First-principles data

Calculations on a SrAu6In4(10-10) slab (space group P-6, No. 174) (Au-terminated, with In, In, Au, Au and Sr beneath) with DFT (r2SCAN) yield a work function of 4.19 eV.
With DFT (r2SCAN), we obtain for a La2Rh3Ir(10-11) slab (space group R-3m, No. 166) (Rh-terminated, with La beneath) a work function of 2.89 eV.
Calculations on a SrNi2As2(001) slab (space group I4/mmm, No. 139) (Sr-terminated, with As beneath) with DFT (r2SCAN) yield a work function of 2.91 eV.
Calculations on the (011) surface of Ho2CuGe6 (space group Amm2) (ending in Ge over Ge and Cu) with DFT (r2SCAN) yield a work function of 4.48 eV.
Calculations on the (100) surface of CoGa4 (space group Im-3m) (ending in 4 Ga over Co) with DFT (r2SCAN) yield a work function of 4.21 eV.
With DFT (r2SCAN), we obtain for an A15 V3Sb(100) slab (V-terminated, with V2Sb beneath) a work function of 3.65 eV.
Calculations on a SrMgGa3(001) slab (space group I-4m2, No. 119) (Ga-terminated, with MgGa beneath) with DFT (r2SCAN) yield a work function of 4.42 eV.
Calculations on a Li4Si2H(021) slab (space group Cmmm, No. 65) (Li-terminated, with Li and Si beneath) with DFT (r2SCAN) yield a work function of 2.45 eV.
With DFT (r2SCAN), we obtain for a CaRh2P2(001) slab (space group I4/mmm, No. 139) (P-terminated, with 2 Rh beneath) a work function of 4.80 eV.
With DFT (r2SCAN), we obtain for a MnCoGa(110) slab (space group I4mm, No. 107) (MnCoGa-terminated, with MnCoGa beneath) a work function of 4.58 eV.
Calculations on a LaRu2B2(001) slab (space group Fddd, No. 70) (Ru-terminated, with LaB2 beneath) with DFT (r2SCAN) yield a work function of 3.34 eV.
Calculations on an Y8C3O(01-15) slab (space group R-3m, No. 166) (terminated by 2 Y, with CO beneath) with r2SCAN+rVV10 yield a work function of 3.18 eV.
Calculations on a BaPt2O6(10-12) slab (space group P-31m, No. 162) (O-terminated, with Pt beneath) with DFT (r2SCAN) yield a work function of 5.79 eV.
With DFT (r2SCAN), we obtain for an Y2MgFeC(100) slab (space group P4/mmm, No. 123) (YFeC-terminated, with YMg beneath) a work function of 2.97 eV.
Calculations on an Y12Ni6Pb(110) slab (space group Im-3, No. 204) (Pb-terminated, with YNi beneath) with DFT (r2SCAN) yield a work function of 3.80 eV.
With DFT (r2SCAN), we obtain for a Pr2Ni2Sn(101) slab (space group Immm, No. 71) (terminated by half a plane of Sn, with Pr beneath) a work function of 3.35 eV.